{"compound": "Si0.5Ge0.5(100)-(2×1), each dimer atom carrying one H, after 1.6 HCl per nm² have adsorbed", "system": "periodic surface cell, 1.23 nm² in area", "method": "r²SCAN+rVV10", "remark": "a rebuilt layer, which a real surface needn't reach; one random arrangement of the alloy; this method missed its lab check on level shifts", "VBM position of the slab on the absolute vacuum scale [eV]": -5.39, "lowest empty electronic level of the slab, measured from vacuum [eV]": -3.91}
{"compound": "hydroxylated α-quartz SiO2(0001) (9.7 geminal silanols/nm²)", "system": "etch step (*O)SiF3 + HBr(g) → *OH + SiBrF3(g) (HBr breaking the last Si-O back bond; once the site has reacted with 1 HF), simulation box with 1.44 nm² in-plane area", "method": "r²SCAN+rVV10", "E_HOMO − E_vac of the slab before reaction [eV]": -8.18, "lowest unoccupied level of the slab relative to the vacuum level before reaction [eV]": -1.92, "change in the slab's outward dipole per simulation cell on going from the unreacted surface to the saddle point [e Å]": -0.14}
{"compound": "hydroxylated α-Al2O3(0001), with 5.1 terminal OH and 5.1 bridging OH per nm²", "system": "reaction O-H* + HfCl4 → O-HfCl3* + HCl (first ligand exchange), 1.37 nm² cell", "method": "r²SCAN+rVV10", "vacuum-aligned highest occupied eigenvalue of the slab in the final state without any gas-phase product [eV]": -7.41, "slab LUMO energy relative to vacuum after the reaction step (any gaseous product removed) [eV]": -2.64, "reaction-induced change in the cell's outward surface dipole, with any gaseous byproduct removed, relative to the surface before the step [e Å]": -0.20}
{"compound": "β-Si3N4(0001) with 6.0 OH and 6.0 NH per nm²", "system": "inhibitor layer of butanal (bound by butanal + H* → C4H9O*), 1.50 nm² cell, 0.7 molecules per nm²", "method": "r²SCAN+rVV10", "remark": "one edge is a state of the slab's back; the slab has a lower form; this layer may not form", "highest occupied Kohn-Sham eigenvalue of the slab, measured from the vacuum level [eV]": -6.19, "energy of the slab's lowest empty electronic level with the vacuum level at zero [eV]": -1.51}
{"compound": "H-terminated Si(111) (one H per surface Si atom)", "system": "etch step (*Si)SiH2(OH) + HCl(g) → *SiH + SiH2Cl(OH)(g) (HCl breaking the last Si-Si back bond), simulation box with 1.15 nm² in-plane area", "method": "r²SCAN+rVV10", "remark": "its k-points omit Γ, so the gap may be too wide", "E_HOMO − E_vac of the slab before reaction [eV]": -5.25, "lowest unoccupied level of the slab relative to the vacuum level before reaction [eV]": -3.82, "vacuum-aligned highest occupied level of the product slab, free of gaseous products [eV]": -5.05}
{"compound": "initially bare monoclinic HfO2(-111), after replacing 0.8 O per nm² by 2 Cl each", "system": "1.31 nm² cell", "method": "r²SCAN+rVV10", "VBM position of the slab on the absolute vacuum scale [eV]": -7.18, "lowest empty electronic level of the slab, measured from vacuum [eV]": -2.71}
{"compound": "amorphous TiO2 with 4.1×10¹⁴ OH/cm²", "system": "full inhibitor layer of (dimethylamino)trimethylsilane (bound by SiMe3(NMe2) + H* → SiC3H9* + C2H7N), surface cell area 1.46 nm², 3.4 molecules nm⁻²", "method": "r²SCAN+rVV10", "remark": "one patch of a glass that a learned potential made", "highest occupied Kohn-Sham eigenvalue of the slab, measured from the vacuum level [eV]": -6.63, "energy of the slab's lowest empty electronic level with the vacuum level at zero [eV]": -3.60}
{"compound": "clean p(2×2)-reconstructed Ge(100) surface with asymmetric (buckled) dimers after uptake of 1.6 F atoms/nm²", "system": "periodic surface cell, 1.28 nm² in area", "method": "r²SCAN+rVV10", "remark": "this method missed its lab check on level shifts", "VBM position of the slab on the absolute vacuum scale [eV]": -5.55, "lowest empty electronic level of the slab, measured from vacuum [eV]": -5.05}
{"compound": "initially bare wurtzite ZnO(10-10), after replacing 6.0 O per nm² by S", "system": "1.34 nm² cell", "method": "HSE06//r²SCAN+rVV10", "VBM position of the slab on the absolute vacuum scale [eV]": -6.51, "lowest empty electronic level of the slab, measured from vacuum [eV]": -4.45}